First-principles data

Formula  Space group  System  Method  Remark  Result
elementary step Al(CH3)2Cl* → Al(CH3)2* + Cl* on NiAl(110) (Al/Ni termination, Ni precoverage 22.4 nm⁻²)  -  supercell area of 0.94 nm²  rev-vdW-DF2  this method missed its lab check on clean surfaces' barriers; an adsorbed state may be short-lived; the surface itself rearranges; the layer rearranges into a lower form than its reference; the layer rearranges into a higher form than its reference, and a lower one may exist  reverse activation barrier from the separately adsorbed products 0.28 eV
elementary step *CH3CH2CH2 → *CH3CHCH2 + *H on tetragonal-phase MoSi2(110) with mixed Mo/Si termination  -  -  rev-vdW-DF2  this method missed its lab check  barrier height from the adsorbed reactant to the transition state 0.96 eV
the reaction Co(Me-amd)2* → Co(CH3NC(CH2)NCH3)(Me-amd)* + H* on Si-terminated CoSi2(111) precovered with 8.1 H per nm²  -  1.49 nm² cell, Me-amd: N,N'-dimethylacetamidinate  harmonic transition-state theory on RPBE//rev-vdW-DF2  the layer has a lower arrangement that the search missed; may be too fast, as any rise to the separated fragments isn't counted  decadic logarithm of the reactive sticking coefficient at 300 °C in the absence of blocking by the layer -10.2
Si dangling bond with three N back-bonds plus an added F atom near the interface between Si3N4 and the polar faces of GaN  -  1.0 Å deep in a-Si3N4 on N-face GaN (000-1), interface 2  TASK  one site in one model; one charge is only metastable; the glass itself may hold the carrier; a lower structure may be missing; involves a charge at which the stack's own anions bond to each other; the carrier is trapped on other atoms nearby; the same calculation in HSE06 missed its lab check  thermodynamic charge-state transition energy (+2/+1) from the valence band top of GaN -0.55 eV
TiN  Fm-3m  free-standing 1.06 nm thick (100) film, 5 atomic layers, with 5.6 H atoms/nm² adsorbed in an ordered layer on the top face  DFT-r2SCAN  not checked against measurements; the adsorbed layer is unstable against desorbing as molecules  E_ads per H atom (vs. ½ H2, negative = exothermic, ZPE excluded) 0.34 eV
a 4-atom Sb cluster on bare wurtzite ZnO(10-10)  -  unreacted with the surface  DFT-PBEsol  the same calculation in r2SCAN+rVV10 missed its lab check; the flat form isn't level  energy of the heaped or upright form relative to the flat-lying form 0.20 eV
zinc-blende GaAs  F-43m  S on As's site next to interstitial H, net spin 0 μB at charge +2 and 1 μB at charge +1, in a metastable form at charge +1  DFT-r2SCAN  one charge is never the lowest (negative U); the pair isn't bound at some charges; from an extrapolated curve; such values missed their lab check  energy released on relaxing charge state +1 from the equilibrium geometry of charge state +2 to its own 0.30 eV; Huang–Rhys factor on the q = +1 potential energy surface, starting from the q = +2 structure 17
4H-silicon carbide  -  (Be_Si + N_C) complex, 4H polytype, charge -1, on the Si site with 4 C at 1.89 to 1.90 Å and the C site with 4 Si at 1.88 to 1.90 Å, atom: N with 3 Si at 1.82 Å and 1 Be at 2.09 Å, part of the defect  PBEsol ΔSCF on r2SCAN geometries  such values missed their lab check  N 1s binding energy minus that of nitrogen substituting for carbon in charge state +1 -1.61 eV
atomic I on I-precovered Rh(111) (5.0 I/nm²)  -  supercell area of 1.01 nm²  rev-vdW-DF2  this method missed its lab check on clean surfaces  adsorption energy, with more negative values meaning stronger binding -2.32 eV; coverage-induced change in adsorption energy from the clean surface (positive if weaker) 1.08 eV
amorphous phase of In-Ga-Zn-O with 1:2:1 cation stoichiometry  -  O atom (bonded to 2 In and 2 Zn at 2.00 to 2.33 Å), pristine structure from quench run 6  DFT-r2SCAN  such values missed their lab check; a learned potential made the glass  ¹⁷O C_Q 1.65 MHz; ηQ 0.82
zircon (ZrSiO4)  -  (Y_Zr + Y_Zr) complex, minimum-energy configuration at every charge state  DFT-r2SCAN  the pair may not be bound; not checked against measurements  relaxation volume at charge -2, Fermi level at the top of the valence band 17.4 Å^3; relaxation volume in charge state -2 with the Fermi level at the conduction band minimum 8.6 Å^3; change in formation energy per unit tensile biaxial strain in the (001) plane for charge state -2 with the Fermi level at the valence band maximum -296 meV/%; dE^f/dε under [100] uniaxial tension, charge state -2, EF = EV -141 meV/%
hafnon (hafnium silicate)  -  (Al_Si + P_Si) complex, charge +1, spin 1/2, about Cs symmetry, nucleus: O with 1 Si at 1.63 Å and 2 Hf at 2.12 to 2.27 Å, 2.81 Å from the atom with the most spin, mean of 2 alike  r2SCAN on HSE06 geometries  -  e²qQ/h for ¹⁷O -2.44 MHz; net unpaired spin inside the atomic Voronoi polyhedron 0.027 electrons
pristine Ni(111) surface  -  reaction AlMe3 → AlMe2* + Me* (dissociative adsorption), 0.83 nm² supercell  RPBE//r2SCAN+rVV10  not checked against measurements  E_ads before reaction (negative = bound) -0.09 eV; E_rxn (product vs. separated reactants) -0.41 eV
adsorbed HfH(NH2)Cl on Hf/N-terminated HfN(100)  -  -  r2SCAN+rVV10//rev-vdW-DF2  the same calculation in rev-vdW-DF2 missed its lab check  reaction energy to form it from solid hafnium and gaseous HCl, NH3 and H2 -4.63 eV
amorphous phase of In-Ga-Zn-O with 2:1:2 cation stoichiometry  -  O atom (bonded to 1 In and 3 Zn at 1.96 to 2.19 Å), pristine structure from quench run 5  HSE06 on r2SCAN geometries  such values missed their lab check; a learned potential made the glass  ¹⁷O C_Q -3.29 MHz
zinc-blende GaP  F-43m  Pt on Ga's site, in its lowest form at each charge  DD-r2SCAN  the spin is unsure; not checked against measurements  (0/-) CTL above the VBM 1.03 eV; pressure coefficient of the (0/-1) transition level relative to the valence band maximum -11 meV/GPa; pressure coefficient of the energy separation from the (0/-1) level up to the CBM -7 meV/GPa